Crystal & Symmetry & Case & Functional & Remark & Result \\
\hline
calcite-type VBO3 & R-3c & +1% biaxial strain in the (0001) plane & PBEsol & - & D(E) averaged from about 0.2 eV below to about 0.2 eV above EF 0.410 states/eV per atom; spin polarisation in the vicinity of the Fermi level 100 %; highest spin magnetic moment among all atomic sites 1.904 μB; total energy per atom referenced to zero strain 2.236 meV atom⁻¹; average of the two in-plane principal stresses (tension taken as positive) 4.072 GPa \\
Co2As & P4/nmm & on the lattice of Cu2As & r²SCAN & - & D(E) averaged from about 0.2 eV below to about 0.2 eV above EF 0.660 states/eV per atom; spin polarisation in the vicinity of the Fermi level -45.38 %; highest spin magnetic moment among all atomic sites 1.974 μB \\
NbSTe & - & 2D form & WC & - & D(E) averaged from about 0.2 eV below to about 0.2 eV above EF 1.144 states/eV per atom \\
WVC2 & Pmm2 & +1% biaxial strain in the (001) plane & PBEsol & - & D(E) averaged from about 0.2 eV below to about 0.2 eV above EF 0.735 states/eV per atom; Fermi velocity averaged over the Fermi surface 3.021 10⁵ m/s; total energy per atom referenced to zero strain 4.029 meV atom⁻¹; average of the two in-plane principal stresses (tension taken as positive) 7.198 GPa \\
PbCaTa2O6 & No. 123 & at a pressure of 8 GPa & RPBE & - & D(E) averaged from about 0.2 eV below to about 0.2 eV above EF 0.362 states/eV per atom \\
WNbS4 & No. 187 & - & PBEsol & - & D(E) averaged from about 0.2 eV below to about 0.2 eV above EF 0.422 states/eV per atom \\
InGe & No. 119 & - & PBEsol & - & D(E) averaged from about 0.2 eV below to about 0.2 eV above EF 0.488 states/eV per atom; Fermi velocity averaged over the Fermi surface 10.35 10⁵ m/s \\
InAuCuSn & No. 156 & - & PBEsol & - & D(E) averaged from about 0.2 eV below to about 0.2 eV above EF 0.327 states/eV per atom; Fermi velocity averaged over the Fermi surface 10.68 10⁵ m/s; polarization-averaged intraband plasma energy 7.346 eV; unscreened plasma energy in the basal plane 7.797 eV; Drude plasma frequency for light polarized along c 6.349 eV; ⟨ρλ⟩ (orientational average) 10.52 10⁻¹⁶ Ω m² \\
rock-salt chromium monocarbide & - & - & SCAN & - & D(E) averaged from about 0.2 eV below to about 0.2 eV above EF 1.033 states/eV per atom; Fermi velocity averaged over the Fermi surface 3.297 10⁵ m/s \\
ZrGe & Fm-3m & - & r²SCAN & - & D(E) averaged from about 0.2 eV below to about 0.2 eV above EF 0.221 states/eV per atom; Fermi velocity averaged over the Fermi surface 5.061 10⁵ m/s \\
TaSiCSn & R3m & - & rev-vdW-DF2 & - & D(E) averaged from about 0.2 eV below to about 0.2 eV above EF 0.549 states/eV per atom; Fermi velocity averaged over the Fermi surface 4.582 10⁵ m/s \\
Zr2CN & C2/m & +3.6% biaxial strain in the (001) plane & r²SCAN & - & D(E) averaged from about 0.2 eV below to about 0.2 eV above EF 0.261 states/eV per atom; total energy per atom referenced to zero strain 50.40 meV atom⁻¹; average of the two in-plane principal stresses (tension taken as positive) 16.69 GPa \\
CoNi3O4 & Cmmm & +1% uniaxial strain along [001] & r2SCAN+rVV10 & doubtful: the run may have ended in a false, metastable or unconverged electronic or spin state & D(E) averaged from about 0.2 eV below to about 0.2 eV above EF 0.398 states/eV per atom; spin polarisation in the vicinity of the Fermi level -99.68 % \\
CuS & P42/mmc & +3% biaxial strain in the (001) plane & PBE & - & D(E) averaged from about 0.2 eV below to about 0.2 eV above EF 0.389 states/eV per atom; Fermi velocity averaged over the Fermi surface 6.306 10⁵ m/s \\
Pb2GeSi5 & Cmm2 & - & PBEsol & - & D(E) averaged from about 0.2 eV below to about 0.2 eV above EF 0.062 states/eV per atom \\
AlB2-type hafnium diboride & No. 191 & at a pressure of 8 GPa & PBE+SOC & - & D(E) averaged from about 0.2 eV below to about 0.2 eV above EF 0.097 states/eV per atom \\
PbSi4CGe4 & No. 44 & (001)-plane biaxial strain: +3%, cell clamped out of plane & LDA & doubtful & D(E) averaged from about 0.2 eV below to about 0.2 eV above EF 0.127 states/eV per atom \\
SnReS2Se2 & No. 156 & - & PBE+D3(BJ) & - & D(E) averaged from about 0.2 eV below to about 0.2 eV above EF 0.474 states/eV per atom \\
V2HfCN2 & No. 156 & - & PBE & - & D(E) averaged from about 0.2 eV below to about 0.2 eV above EF 0.588 states/eV per atom \\
CaLaTi2O6 & No. 225 & - & revPBE & - & D(E) averaged from about 0.2 eV below to about 0.2 eV above EF 0.276 states/eV per atom \\
Ag2YAuCl6 & No. 225 & in the K2YAuCl6 lattice & PBE & doubtful & D(E) averaged from about 0.2 eV below to about 0.2 eV above EF 0.132 states/eV per atom \\
ordered Ta0.5Nb0.5C & No. 187 & - & SCAN & - & D(E) averaged from about 0.2 eV below to about 0.2 eV above EF 0.798 states/eV per atom; Fermi velocity averaged over the Fermi surface 3.641 10⁵ m/s \\
LiB & P63/mmc & - & SCAN & - & D(E) averaged from about 0.2 eV below to about 0.2 eV above EF 0.132 states/eV per atom \\
PbSnNSb & No. 156 & - & PBE & - & D(E) averaged from about 0.2 eV below to about 0.2 eV above EF 0.308 states/eV per atom; Fermi velocity averaged over the Fermi surface 10.02 10⁵ m/s \\
ordered CuBr1.5I0.5 & No. 187 & - & LDA & - & D(E) averaged from about 0.2 eV below to about 0.2 eV above EF 0.904 states/eV per atom \\
L10 NiMn & - & - & r2SCAN+rVV10 & - & D(E) averaged from about 0.2 eV below to about 0.2 eV above EF 0.479 states/eV per atom; Fermi velocity averaged over the Fermi surface 4.452 10⁵ m/s; spin polarisation in the vicinity of the Fermi level -33.41 %; highest spin magnetic moment among all atomic sites 3.835 μB \\
titanium monosilicide & No. 65 & ε_[100] = +2%, uniaxial & LDA & - & D(E) averaged from about 0.2 eV below to about 0.2 eV above EF 0.512 states/eV per atom; uniaxial stress (+ tensile, − compressive) 2.410 GPa \\
Ba2TiTaO6 & No. 123 & (001)-plane biaxial strain: -2.25%, cell clamped out of plane & r²SCAN & - & D(E) averaged from about 0.2 eV below to about 0.2 eV above EF 0.219 states/eV per atom \\
MoReS4 & P-6m2 & on the lattice of MoReSe4 & LDA & - & D(E) averaged from about 0.2 eV below to about 0.2 eV above EF 0.533 states/eV per atom \\
HfZr2S6 & No. 71 & - & LDA & - & D(E) averaged from about 0.2 eV below to about 0.2 eV above EF 0.232 states/eV per atom \\
Ga4Sn3Pb & No. 121 & - & r2SCAN+SOC & - & D(E) averaged from about 0.2 eV below to about 0.2 eV above EF 0.444 states/eV per atom \\
ZrMoN2 & No. 187 & - & r²SCAN & - & D(E) averaged from about 0.2 eV below to about 0.2 eV above EF 0.350 states/eV per atom; Fermi velocity averaged over the Fermi surface 2.546 10⁵ m/s \\